Simulation summary

The etch step (*O)2SiF2 + HBr(g) → (*O)SiBrF2 + *OH (HBr breaking the Si-O back bond; once the site has reacted with 1 HF) on a-SiO2 (4.1 OH/nm²) (central Si with r(Si–F) = 1.57, 1.58 Å and r(Si–O) = 1.60, 1.61 Å before reaction, scissile bond 1.61 Å, A_cell = 1.45 nm²) was studied in HSE06-D3(BJ)//r2SCAN+rVV10 with a ωB97M-V cluster correction (remark: not checked against measurements; one patch of a glass that a learned potential made; one site of one small amorphous model; the surface is metastable, as it has a lower form), where its E_ads = E(surface + reactant) − E(surface) − E(reactant) equals -0.45 eV and its product energy minus the sum of the isolated reactant energies equals 0.08 eV.